DFT results

OH-terminated disordered RuO2 layer on Ru(0001) at 3.8 OH/nm², modelling native ruthenium oxide, reaction Ru(EtCp)2 → C14H17Ru* + H* (by C-H scission, on the surface's metal atoms; Ru(EtCp)2 = bis(ethylcyclopentadienyl)ruthenium) at a full inhibitor layer of (dimethylamino)trimethylsilane (bound by SiMe3(NMe2) + H* → SiC3H9* + C2H7N; 2.5 per nm²), less one molecule per cell,, in-plane cell area 1.57 nm²
functional: optB88-vdW//r2SCAN+rVV10
remark: not checked against measurements; from a constrained structure, not a true saddle; its electronic state is in doubt; one patch of a glass that a learned potential made
apparent barrier (transition state vs. separated reactants): -0.16 eV
transition-state energy relative to the adsorbed state: 0.93 eV
ΔETS, inhibited minus uninhibited surface, each at its best site: -0.15 eV

Mo [Im-3m], substitutional Ge on the Mo site at the maximum of the generalized stacking fault energy (GSFE) curve for 1/2[1-11] slip on the (110) plane
functional: DFT-r2SCAN
remark: not checked against measurements
E_seg at the site nearest the fault plane, negative for binding: -0.732 eV
change in fault energy per 1% of sites, estimated for a dilute random solid solution: -29.9 mJ/m²

electron-impact cracking of FeO(OH) gas to Fe(OH)⁺ + O + 2e⁻
functional: CCSD(T)//ωB97X-D3(BJ)
remark: not checked against measurements; some of this molecule's thresholds have a large triples correction; a ground state's spin is unsure
thermochemical threshold at 0 K: 12.35 eV

Al3Ti [I4/mmm], free-standing 0.23 nm thick (112) film, D022 structure, 1 atomic layer
functional: DFT-r2SCAN
remark: this method missed its lab check on elements' work functions; magnetic here, unlike the bulk, perhaps spuriously
Φ: 4.25 eV

pre-reaction complex of the gas-phase ligand exchange MoCl4 + SiH2I2 → MoCl3I + SiH2ClI, triplet electronic state
functional: PW6B95-D3(BJ)//ωB97X-D3(BJ)
remark: not checked against measurements
H − H(separated reactants) at 298 K: -23.5 kJ mol⁻¹

N2 O1 Si2 [Cmc21], complex formed by a missing N atom and a H interstitial defect, charge -2, atom: O with 2 Si at 1.59 to 1.78 Å, 2.4 Å from the defect
functional: DFT-r2SCAN
O Bader charge q (ground state): -1.62 e
defect-induced change in the Bader charge on oxygen: 0.02 e

CH3CH(CH2)CH3 adsorbed on Al/Ni-terminated NiAl(110), slab cell with a surface area of 0.94 nm²
functional: RPBE//rev-vdW-DF2
remark: not checked against measurements; the surface itself rearranges; a forced packing, past saturation
average formation energy per adsorbate at a coverage of 6.4 nm⁻², relative to gas-phase CH4 and H2: 5.33 eV

acid hydrolysis of the B–F bond in [BF3–F]⁻ by H3O⁺ in aqueous solution, 3 more waters included explicitly, 1 mol dm⁻³ etchant, proceeds directly with no adduct
functional: DLPNO-CCSD(T)/CBS//B3LYP-D4 plus ωB97M-V/SMD solvation
remark: this method missed its lab check
Gibbs free energy of the reactant complex relative to the separated reactants at 25 °C: 25.8 kJ mol⁻¹
Gibbs energy at 25 °C of the activated complex (formation of B–O, rupture of B–F, 2 hydrogen transfers) taking the separated reactants as zero: 117.6 kJ mol⁻¹
ΔGPC relative to isolated reactants (T = 25 °C): 53.4 kJ mol⁻¹

ligand redistribution MoF6(g) + BH3(g) → MoHF5(g) + BH2F(g)
functional: ωB97M-V//ωB97X-D3(BJ)
remark: not checked against measurements
enthalpy change of the reaction at 298 K: -37.9 kJ mol⁻¹
free enthalpy of reaction ΔrG at 100 °C and 1 bar: -51.6 kJ mol⁻¹
free enthalpy of reaction ΔrG at 200 °C and 1 bar: -54.9 kJ mol⁻¹
free enthalpy of reaction ΔrG at 300 °C and 1 bar: -58.2 kJ mol⁻¹
free enthalpy of reaction ΔrG at 400 °C and 1 bar: -61.3 kJ mol⁻¹

IrF(ads) on I-precovered Ir(111) with an I areal density of 2.9 × 10^14 cm⁻², slab cell with a surface area of 1.03 nm²
functional: RPBE//rev-vdW-DF2
remark: the same calculation in rev-vdW-DF2 missed its lab check on clean surfaces
ΔEf (vs. Ir(s), HF(g), H2(g)): 0.83 eV
adsorption energy penalty vs. the clean surface (positive = weaker binding): 0.13 eV

dried non-crystalline SiO2 featuring exposed, strained Si sites and free OH groups at an areal density of 1.4 nm⁻², AsH3 adsorbed, 1.45 nm² supercell, gas pressure 10 Pa
functional: transition-state theory on r2SCAN+rVV10
remark: not checked against measurements; one patch of a glass that a learned potential made; the slab has a lower form
common logarithm of the fraction of sites occupied by the intact molecule at equilibrium at 250 °C, disregarding reactions: -8.0

amorphous InGaZnO4 (cooled at 270 K/ps), O atom (bonded to 3 In and 2 Zn; to 1 In and 2 Zn without the defect; 3.71 Å from the defect) at interstitial H (charge +1; as a hydroxyl; nearest metals Ga at 2.4 Å, Zn at 2.5 Å, Zn at 2.6 Å, In at 2.9 Å and Zn at 2.9 Å)
functional: DFT-r2SCAN
remark: such values missed their lab check; a learned potential made the glass; includes a lasting rearrangement of the glass
NQCC C_Q for ¹⁷O: -2.16 MHz
EFG asymmetry parameter η: 0.68

gas-phase ion-pair formation e⁻ + GeH2(OMe) → GeH(OMe)⁺ + H⁻ + e⁻
functional: B2GP-PLYP-D3(BJ)//ωB97X-D3(BJ)
remark: not checked against measurements
thermochemical threshold at 0 K: 9.88 eV

a-Al2O3 between two Mo(110) contacts (6.2 extra O/nm²), O atom (bonded to 1 Si at 1.63 Å and 2 Al at 1.78 to 2.00 Å; bonded to the added Si; 3.3 Å into the amorphous Al2O3 from the electrode's outer plane) at Si on Al's site (2.9 Å into the amorphous Al2O3 from the electrode's outer plane) in a stack
functional: LAK ΔSCF on r2SCAN geometries
remark: atoms' shifts narrowly missed their lab check; one small model of the interface; the stack has a lower, rebuilt form; includes a wider rearrangement of the stack; the oxide's binding energies are probably too high
O 1s binding energy relative to the Fermi level, calibrated to one measured line: 533.37 eV

gas-phase reaction InMe(OH)2 → InMe(OH) + OH
functional: ωB97M-V//PBE0-D3(BJ)
remark: not checked against measurements
DH_298 (bond dissociation enthalpy): 367.7 kJ mol⁻¹
Gibbs free energy change of the reaction at 298 K and 1 bar: 322 kJ mol⁻¹
Gibbs free energy change of the reaction at 500 K and 1 bar: 290 kJ mol⁻¹
Gibbs free energy change of the reaction at 700 K and 1 bar: 259 kJ mol⁻¹

amorphous multicomponent oxide with In, Ga and Zn cations in a mole ratio of 1:1:2, O atom (bonded to 2 In, 1 Ga and 1 Zn; 3.40 Å from the defect) at interstitial H (charge -1; as a hydroxyl; nearest metals Zn at 2.5 Å, In at 2.6 Å, Zn at 2.6 Å, Zn at 2.9 Å and Zn at 3.0 Å)
functional: HSE06 on r2SCAN geometries
remark: such values missed their lab check; a learned potential made the glass; it may ionize in a larger cell; metals trap two of the electrons, and in HSE06 such forms are almost never as stable as charge +1; includes a lasting rearrangement of the glass; the sign means little, as η is near 1
NQCC C_Q for ¹⁷O: 3.44 MHz